First-principles data

AlTe (C2/m) by r²SCAN+rVV10 => calculated density 4.06 g/cc, energy relative to competing phases 10 meV/atom, cohesive energy 3.56 eV/atom
GeO2 (Pnma) by HSE06 => ΔEf -1.61 eV/atom; vs expt.: GeO2 (amorphous): formation enthalpy -128.4 kcal/mol, or -1.856 eV/atom (298 K)
Li2Cr2O7 (Fdd2) by r²SCAN+rVV10 => incompressibility 46 GPa
MnTiO4 (Cmmm) by r²SCANh => ΔEf -2.62 eV/atom
LuInF6 (P21/m), (010) surface by r2SCAN => CO adsorption energy with the functional used in this calculation -0.38 eV
Li5Y5Al4Si2P4N20 (I-4) by HSE06 => calculated fundamental gap including spin–orbit effects 4.87 eV
Rh4As3Se5 (R3) by r2SCAN => shear elastic modulus 79 GPa, tensile modulus 197 GPa
PbHfO3 (Pnma) by r2SCAN => magnetic moment 0.00 Bohr magnetons per atom
alpha-quartz SiO2 by HSE06 => calculated energy band gap 7.87 eV; vs expt.: band gap 9.0 eV (quartz, approximate)
Si2As2H7 (P21/c) by r2SCAN => V/N 16.2 Å³ per atom
RuTaO4 (Cmmm), (100) surface by r2SCAN => work function φ 5.38 eV
Zr3Nb2MnGe3 (Immm) by r2SCAN => incompressibility 136 GPa
ZnTeO4 (P21/c) by HSE06 => calculated energy band gap 2.55 eV
Ni2AlSi (P63/mmc), (11-20) surface, non-spin-polarized by r2SCAN => work function φ 5.02 eV
CsGaSe2 (C2/c) by the study of doping limits (r²SCAN, against HSE06's band edges) => p-type Fermi-level pinning energy above the valence-band maximum -0.13 eV
Li4Be4Sb3As (I-42m) by r2SCAN => V/N 16.1 Å³ per atom
CrHf2N4 (Pnma), neutral N vacancy by r2SCAN => M_tot(with vacancy) − M_tot(pristine) 2.66 μB
Nd4O5Se (P-3m1), (01-12) surface by r2SCAN (remark: 4f levels left out) => VBM depth below vacuum 4.42 eV
Na15AuMo8O32 (C2/m), (010) surface by r2SCAN => surface energy 0.56 J m-2
Zr2Co3Al (P63/mmc), (10-10) surface by r2SCAN => work function φ 3.89 eV
Ba2CaH2O2 (I4/mmm) by HSE06 => magnetic moment 0.00 Bohr magnetons per atom
Ca4PtGe3 (Imm2) by r2SCAN => shear elastic modulus 34 GPa, tensile modulus 83 GPa
SbAs3O6 (P212121) by PBEsol => calculated min. direct gap 2.57 eV
Na2La14Ge7Te8 (R-3m) by r2SCAN => incompressibility 51 GPa
YPd2 (Fd-3m), (111) surface by r2SCAN => surface energy 1.42 J m-2
NiAlGe (F-43m), (110) surface, no spin by r2SCAN => surface energy 1.54 J m-2
Sc3SbS6 (P-3) by r²SCAN+rVV10 => magnetic moment 0.00 Bohr magnetons per atom
KTa3O8 (Cmcm) by r2SCAN => shear elastic modulus 25 GPa, tensile modulus 66 GPa
CaWO4 (P2/c) by r2SCAN => calculated density 6.27 g/cc, energy relative to competing phases 33 meV/atom, cohesive energy 6.41 eV/atom; vs expt.: CaWO4 (scheelite, I41/a): density 6.01 g/cm³
Sr3Th2Sn2As6 (R-3m) by r²SCAN+rVV10 => calculated density 6.31 g/cc, energy relative to competing phases 1 meV/atom, cohesive energy 4.61 eV/atom
Cs2Na3WAs3Se (P21/c) by r2SCAN => calculated density 4.17 g/cc, energy relative to competing phases 90 meV/atom, cohesive energy 3.03 eV/atom
Ga9Al7O24 (P1) by r2SCAN => incompressibility 208 GPa